Simulation summary

* hexagonal HfVN₂ (hafnium vanadium nitride) (P6̄m2, No. 187): PBE density of electronic states g(E) within roughly 0.2 eV on either side of the Fermi level 0.442 states/eV per atom, Fermi-surface average of vF 3.277 10⁵ m/s
* tetragonal WMoN (tungsten molybdenum nitride) (I4̄m2, No. 119), (100) face, 6.3 Å thick film: PBEsol density of electronic states g(E) within roughly 0.2 eV on either side of the Fermi level 0.619 states/eV per atom
* cubic intermetallic FeIr₃ (Pm3̄m, No. 221), (111) face, 8.7 Å thick film: PBEsol (remark: doubtful) density of electronic states g(E) within roughly 0.2 eV on either side of the Fermi level 1.298 states/eV per atom
* orthorhombic intermetallic BeVMn (Ama2, No. 40), (010) face, 11.6 Å thick film: PBEsol (remark: doubtful) density of electronic states g(E) within roughly 0.2 eV on either side of the Fermi level 0.906 states/eV per atom
* tetragonal Zr₃CN₂ (I4/mmm, No. 139), (001) face, 20.8 Å thick film: PBE density of electronic states g(E) within roughly 0.2 eV on either side of the Fermi level 0.253 states/eV per atom
* orthorhombic intermetallic SrGa₂In₂ (Imm2, No. 44): PBE+D4 density of electronic states g(E) within roughly 0.2 eV on either side of the Fermi level 0.300 states/eV per atom
* rhombohedral PbSi₃C₃Sn (R3m, No. 160), nanosheet, 1 monolayer: rev-vdW-DF2 density of electronic states g(E) within roughly 0.2 eV on either side of the Fermi level 0.233 states/eV per atom
* tetragonal indium monobismuthide (P4/nmm, No. 129), (100) face, 12.2 Å thick film: PBEsol (remark: doubtful) density of electronic states g(E) within roughly 0.2 eV on either side of the Fermi level 0.508 states/eV per atom